DFT results

baddeleyite-type HfO2, In_Hf–H_i pair, charge +1, spin 1/2, about C1 symmetry, nucleus: Hf with 7 O at 2.07 to 2.20 Å, 2.07 Å from the atom with the most spin by DD-PBE0 on HSE06 geometries (remark: the isotropic part lacks core polarization) => isotropic hyperfine coupling constant of ¹⁷⁷Hf -21.9 MHz, ¹⁷⁷Hf dipolar HFC A_dip (A∥ = A_iso + 2A_dip) 0.72 MHz